{"formula": "La₃Tl₃S₃Te₂Se", "sg": "Cm", "xc": "PET-OMat-S (machine-learned potential)", "enthalpy of formation [eV/atom]": -1.40}
{"formula": "ZnPtAs", "sg": "F4̄3m", "case": "on the lattice of MgPtAs", "xc": "HSE", "lowest zone-centre optic mode frequency (negative when imaginary) [cm^-1]": 116.3}